Simulation summary

According to transition-state theory on rev-vdW-DF2//r2SCAN+rVV10, the reaction Si-H* + HfCl4 → Si-Cl* + HfHCl3 on Si-H/NH-terminated β-Si₃N₄(0001) (6.0 and 6.0 nm⁻², respectively) (1.50 nm² cell, gas at 10 Pa) (remark: this method missed its lab check on sticking probabilities) has an activation energy of the reaction from the adsorbed state, from the local Arrhenius slope at 250 °C of 1.57 eV, a log10 of the rate constant from the adsorbed state in s⁻¹ at 250 °C of -3.8, a log10 of the reverse rate constant in s⁻¹ at 250 °C of 6.0 and a log10 of the reactive sticking coefficient at 250 °C of -15.6.

According to transition-state theory on r2SCAN+rVV10, the reaction [C5H6O2]H* + Ti(NMe2)4 → [C5H6O2]Ti(NMe2)3* + HNMe2 (Ti(NMe2)4 = tetrakis(dimethylamido)titanium) at a full inhibitor layer of acetylacetone (enol) (bound by Hacac → C5H7O2* + ½ H2; 2.5 per nm²) on bare Ru(0001) surface (1.57 nm² cell, gas at 10 Pa) (remark: not checked against measurements; with estimated vibrations) has an activation energy of the reaction from the adsorbed state, from the local Arrhenius slope at 250 °C of 0.38 eV, a log10 of the prefactor of the reaction from the adsorbed state in s⁻¹ at 250 °C of 8.1, a log10 of the rate constant from the adsorbed state in s⁻¹ at 250 °C of 4.4, a log10 of the reverse rate constant in s⁻¹ at 250 °C of 8.5 and a log10 of the reactive sticking coefficient at 250 °C of -6.6.

According to transition-state theory on r2SCAN+rVV10, the reaction Hf(OiPr)4 → Hf(OiPr)3* + OiPr* (Hf(OiPr)4 = tetraisopropoxohafnium) at a full inhibitor layer of butanethiol (bound by BuSH → C4H9* + S* + ½ H2; 2.7 per nm²) on bare W(110) (1.48 nm² cell, gas at 10 Pa) (remark: not checked against measurements; an unconfirmed saddle; the inhibitors move aside, over an unknown barrier; with estimated vibrations) has an activation energy of the reaction from the adsorbed state, from the local Arrhenius slope at 250 °C of 1.07 eV, a log10 of the prefactor of the reaction from the adsorbed state in s⁻¹ at 250 °C of 10.3, a log10 of the rate constant from the adsorbed state in s⁻¹ at 250 °C of 0.0, a log10 of the reverse rate constant in s⁻¹ at 250 °C of 1.4 and a log₁₀ of the forward reaction rate per surface site (s⁻¹) at 250 °C, back reaction ignored of -7.3.

At the transition-state theory on r2SCAN+rVV10 level, the reaction O-H* + Ti(NMe2)4 → O-Ti(NMe2)3* + HNMe2 (Ti(NMe2)4 = tetrakis(dimethylamido)titanium) at a full inhibitor layer of acetic acid (bound by AcOH + OH* → C2H3O2* + H2O; 3.4 per nm²), less one molecule per cell, on amorphous SiO₂ surface bearing 4.1 OH groups per nm² (1.45 nm² cell, gas at 10 Pa) (remark: not checked against measurements; from a constrained structure, not a true saddle; one patch of a glass that a learned potential made; the slab has a lower form; with estimated vibrations) shows an activation energy of the reaction from the adsorbed state, from the local Arrhenius slope at 250 °C of 0.03 eV, a log10 of the prefactor of the reaction from the adsorbed state in s⁻¹ at 250 °C of 9.8, a log10 of the rate constant from the adsorbed state in s⁻¹ at 250 °C of 9.5, a log10 of the reverse rate constant in s⁻¹ at 250 °C of 4.1 and a log10 of the reactive sticking coefficient at 250 °C of -2.6.

At the transition-state theory on r2SCAN+rVV10 level, the reaction O-H* + HfCl4 → O-HfCl3* + HCl at a full inhibitor layer of pyridine (bound by pyridine + H* → C5H6N*; 1.4 per nm²), less one molecule per cell, on amorphous TiO2 with 4.1 OH per nm² (1.46 nm² cell, gas at 10 Pa) (remark: not checked against measurements; one patch of a glass that a learned potential made; with estimated vibrations) shows an activation energy of the reaction from the adsorbed state, from the local Arrhenius slope at 250 °C of 1.30 eV, a log10 of the prefactor of the reaction from the adsorbed state in s⁻¹ at 250 °C of 13.1, a log10 of the rate constant from the adsorbed state in s⁻¹ at 250 °C of 0.6, a log10 of the reverse rate constant in s⁻¹ at 250 °C of 10.9, an Arrhenius-form activation energy for release of the gaseous product from the surface at 250 °C of 0.37 eV and a log10 A (s⁻¹) for desorption of the gaseous product at 250 °C of 15.8.

According to transition-state theory on r2SCAN+rVV10, the reaction [C2H5O]* + HfCp(NMe2)3 → NMe2* + [C2H5O]Hf(C5H5)(NMe2)2 (HfCp(NMe2)3 = (cyclopentadienyl)tris(dimethylamido)hafnium) at a full inhibitor layer of ethanol (bound by EtOH → C2H5O* + ½ H2; 4.7 per nm²), less one molecule per cell, on bare Cu(111) (1.48 nm² cell, gas at 10 Pa) (remark: not checked against measurements; from a constrained structure, not a true saddle; with estimated vibrations) has an activation energy of the reaction from the adsorbed state, from the local Arrhenius slope at 250 °C of 0.64 eV, a log10 of the prefactor of the reaction from the adsorbed state in s⁻¹ at 250 °C of 12.7, a log10 of the rate constant from the adsorbed state in s⁻¹ at 250 °C of 6.6, a log10 of the reverse rate constant in s⁻¹ at 250 °C of 3.7 and a log10 of the reactive sticking coefficient at 250 °C of -5.2.

At the transition-state theory on r2SCAN+rVV10 level, the reaction CH3O3S* + H2 → MeSO3H + H* at a full inhibitor layer of methanesulfonic acid (bound by MeSO3H + OH* → CH3SO3* + H2O; 3.6 per nm²) on amorphous Al₂O₃ surface bearing 7.2 OH groups per nm² (1.11 nm² cell, gas at 10 Pa) (remark: this method missed its lab check on layers' densities and losses; a lower path may exist; one patch of a glass that a learned potential made; the reference surface relaxed to a lower form; the slab has a lower form) shows an activation energy of the reaction from the adsorbed state, from the local Arrhenius slope at 250 °C of 2.09 eV, a log10 of the prefactor of the reaction from the adsorbed state in s⁻¹ at 250 °C of 10.5, a log10 of the rate constant from the adsorbed state in s⁻¹ at 250 °C of -9.7, a log10 of the reverse rate constant in s⁻¹ at 250 °C of 7.9 and a log10 of the reactive sticking coefficient at 250 °C of -23.9.

At the transition-state theory on rev-vdW-DF2//r2SCAN+rVV10 level, the reaction Cl* + SiH3Me → H* + SiH2MeCl (SiH3Me = methylsilane) on Cl-terminated Si₀.₅Ge₀.₅(100)-(2×1) (one Cl per dimer atom) (1.22 nm² cell, gas at 10 Pa) (remark: this method missed its lab check on sticking probabilities; one random arrangement of the alloy) shows an activation energy of the reaction from the adsorbed state, from the local Arrhenius slope at 250 °C of 1.10 eV, a log10 of the rate constant from the adsorbed state in s⁻¹ at 250 °C of 0.4, a log10 of the reverse rate constant in s⁻¹ at 250 °C of 1.0 and a log10 of the reactive sticking coefficient at 250 °C of -13.3.

According to transition-state theory on rev-vdW-DF2//r2SCAN+rVV10, the reaction MoO2Cl2 → MoO2Cl* + Cl* at a full inhibitor layer of 1-hexyne (bound by BuCCH → C6H9* + ½ H2; 5.6 per nm²) on bare TiN(100) (1.78 nm² cell, gas at 10 Pa) (remark: not checked against measurements; from a constrained structure, not a true saddle; the top may be a constrained point on the way into the layer; with estimated vibrations) has an activation energy of the reaction from the adsorbed state, from the local Arrhenius slope at 400 °C of 0.80 eV, a log10 of the rate constant from the adsorbed state in s⁻¹ at 400 °C of 6.2, a log10 of the reverse rate constant in s⁻¹ at 400 °C of -5.6 and a log10 of the reactive sticking coefficient at 400 °C of -8.0.

According to transition-state theory on optB88-vdW//r2SCAN+rVV10, the reaction O-H* + Hf(OtBu)4 → O-Hf(OtBu)3* + tBuOH (Hf(OtBu)4 = tetrakis(tert-butoxo)hafnium) at a full inhibitor layer of butylphosphonic acid (bound by BuPO3H2 + OH* → PC4H10O3* + H2O; 3.3 per nm²), less one molecule per cell, on amorphous HfO2 with 6.7 OH per nm² (1.19 nm² cell, gas at 10 Pa) (remark: not checked against measurements; a surface atom is drawn up, over an unknown barrier; an unconfirmed saddle; crowded by its periodic images; one patch of a glass that a learned potential made; with estimated vibrations) has an activation energy of the reaction from the adsorbed state, from the local Arrhenius slope at 250 °C of 0.84 eV and a log10 of the rate constant from the adsorbed state in s⁻¹ at 250 °C of 4.2.

At the transition-state theory on rev-vdW-DF2//r2SCAN+rVV10 level, the reaction Hf(OtBu)4 → C16H35HfO4* + H* (by C-H scission; Hf(OtBu)4 = tetrakis(tert-butoxo)hafnium) on bare Mo(110) surface (1.54 nm² cell, gas at 10 Pa) (remark: this method missed its lab check on sticking probabilities; with estimated vibrations) shows an activation energy of the reaction from the adsorbed state, from the local Arrhenius slope at 250 °C of 0.69 eV, a log10 of the rate constant from the adsorbed state in s⁻¹ at 250 °C of 7.0, a log10 of the reverse rate constant in s⁻¹ at 250 °C of 3.1 and a log10 of the reactive sticking coefficient at 250 °C of 0.0.

At the transition-state theory on optB88-vdW//r2SCAN+rVV10 level, the reaction [C2H5O]* + HfCl4 → Cl* + [C2H5O]HfCl3 at a full inhibitor layer of ethanol (bound by EtOH → C2H5O* + ½ H2; 5.4 per nm²) on bare Co(0001) surface (1.47 nm² cell, gas at 10 Pa) (remark: not checked against measurements; a lower path may exist; from a constrained structure, not a true saddle; the top may be a constrained point on the way into the layer; with estimated vibrations) shows an activation energy of the reaction from the adsorbed state, from the local Arrhenius slope at 250 °C of 0.88 eV, a log10 of the rate constant from the adsorbed state in s⁻¹ at 250 °C of 4.8, a log10 of the reverse rate constant in s⁻¹ at 250 °C of -0.9 and a log10 of the reactive sticking coefficient at 250 °C of -8.1.

At the transition-state theory on rev-vdW-DF2//r2SCAN+rVV10 level, the reaction [C4H9S]* + HfCl4 → Cl* + [C4H9S]HfCl3 at a full inhibitor layer of butanethiol (bound by BuSH → C4H9S* + H*; 5.1 per nm²), less one molecule per cell, on clean TiSi₂(001) with the C54 structure (1.57 nm² cell, gas at 10 Pa) (remark: not checked against measurements; from a constrained structure, not a true saddle; the products lie above the transition state; the slab has a lower form; the top may be a constrained point on the way into the layer; with estimated vibrations) shows an activation energy of the reaction from the adsorbed state, from the local Arrhenius slope at 250 °C of 0.51 eV, a log10 of the rate constant from the adsorbed state in s⁻¹ at 250 °C of 7.2 and a log10 of the reactive sticking coefficient at 250 °C of -10.0.